First-principles data

According to r2SCAN+rVV10, a surface Al atom (bonded to F and 4 O, and to Cl of the adsorbate; 1.9 Å below the adsorbate-free surface's top heavy atom) beside intact adsorbed SiHCl3 on amorphous Al2O3 with 7.2 F per nm² (coverage 0.90 per nm²) (remark: one small patch, and a learned potential made the glass; the surface is metastable, as it has a lower form; at best metastable, as a reacted form is lower) has a bond length Al-F of 1.81 Å, a shortest bond length Al-O of 1.82 Å, a longest bond length Al-O of 1.98 Å and a bond length Al-Cl (to the adsorbate) of 2.59 Å.